When CoGe₂NaO₆ (Pm) is calculated with a learned potential, on a structure that the potential relaxed and DFT didn't, the volume after relaxation with a machine-learning interatomic potential instead of DFT is 9.73 A^3/atom, the E_f (MLIP energy and geometry, not DFT-relaxed) is -1.772 eV atom⁻¹ and the ML-potential decomposition energy (negative if stable, structure relaxed by the potential and not by DFT) is 101 meV atom⁻¹.
We ran r2SCAN on trimanganese silicide (Mn₃Si) (I4/mmm) and found that its density ρ is 6.66 g/cc, its formation energy ΔEcp relative to the most competing phases is -31 meV atom⁻¹, its E_coh is 3.87 eV atom⁻¹ and its DOS at EF is 0.40 per eV per atom. In the lab, Mn3Si (β) shows a density of 6.6 g/cm³ (phase stable above 600°, X-ray).
When AgO₁₀P₂V₂ (P2₁/c) is calculated with r²SCAN+U (remark: the magnetic order is undecided), the largest site-resolved magnetic moment is 0.72 μB and the net magnetization is 0.06 T.
We ran r2SCAN on CsCoS2 (Immm) and found that its density ρ is 3.69 g/cc and its E_coh is 3.69 eV atom⁻¹.
We ran PBE on Ho3Al11 (Immm) and found that its ΔHf is -0.32 eV atom⁻¹.
When Al₂CsCuS₄ (Pma2) is calculated with HSE06, the computed E_gap is 3.49 eV.
When Sr2IrTaO6 (I4/m) is calculated with r2SCAN, the magnetic moment is 0.00 Bohr magnetons per atom.
We ran r²SCAN+rVV10 on ordered FrI₀.₆Br₀.₂Cl₀.₂ (P4mm) and found that its ΔHf is -1.88 eV atom⁻¹.
When Cs2InGaH4 (Pmma) is calculated with HSE06, the computed E_gap is 0.95 eV.
We ran PBEsol+DMFT at 600 K, paramagnetic on Br₆MnTc (P312) (double counting: following, kelvin: 600) and found that its paramagnetic DFT+DMFT gap is 1.5 eV, its max. long-lived local moment mz (DMFT, PM phase) is 4.8 μB and its maximum instantaneous local moment along a single axis (DMFT) is 4.83 μB.
When CoGa₂Ni (P4/mmm) is calculated with r2SCAN, the ΔHf is -0.27 eV atom⁻¹.
We ran r²SCAN+U+rVV10 on K2NiBrCl4 (P4/mmm) and found that its density ρ is 2.68 g/cc.